When Ti3Cd2 (R-3m) is calculated with DFT (PBEsol), the density of states within about 0.2 eV of the Fermi level is 1.150 states/eV per atom, the spin polarisation near the Fermi level is -1.18 % and the largest spin moment on one atom is 0.772 μB. When 3R-MoS2 (R3m) (-1.5% uniaxial strain along [11-20]) is calculated with DFT-LDA, the theoretical smallest direct gap is 1.913 eV.